First-principles data

| crystal | case | method | remark | EB(Hf 4f7/2) (adsorbate-free surface E_vac = 0, calibrated to one experimental line) [eV] |
|---|---|---|---|---|
| hydroxylated m-HfO2(-111) with 2.3 terminal OH, 2.3 bridging OH and 2.3 H2O per nm² | Hf atom (in C6H19HfN3; bonded to 3 N, and to 3 O of the surface) of reacted Hf(NMe2)4 (split into C6H19HfN3 (with H from the slab, on Hf and O) and C2H7N (with H from the slab, with no bond to the surface)), at a coverage of 0.76/nm² | r2SCAN ΔSCF on r2SCAN+rVV10 geometries | its lab check passed, but had no case like this; its calibration, in a metal, may not carry over; other products may be lower; less sure for a transition metal in a compound | 20.80 |
| hydroxylated monoclinic ZrO2(-111), with 4.5 bridging OH per nm² | Hf atom (in Cl2Hf; bonded to 2 Cl, and to 4 O of the surface) of the adsorbed product of the step O-H* + O-HfCl3* → (O)2HfCl2* + HCl (earlier: HfCl4 binds at O-H and loses Cl as HCl), coverage 0.75 per nm² | r2SCAN ΔSCF on r2SCAN+rVV10 geometries | its lab check passed, but had no case like this; its calibration, in a metal, may not carry over; the product may have lower forms; less sure for a transition metal in a compound | 20.48 |
| Ge(100)-(2×1), with one OH and one H on each dimer, and every OH on the same side of the row | Hf atom (in C11H24HfN3; bonded to 3 N and 5 C, and to O of the surface) of reacted HfCp(NMe2)3 (turned into C11H24HfN3 (with H from the slab, on O)), coverage 0.78 per nm² | HSE06 ΔSCF on r2SCAN+rVV10 geometries | its lab check passed, but had no case like this; its calibration, in a metal, may not carry over; other products may be lower; less sure for a transition metal in a compound | 20.11 |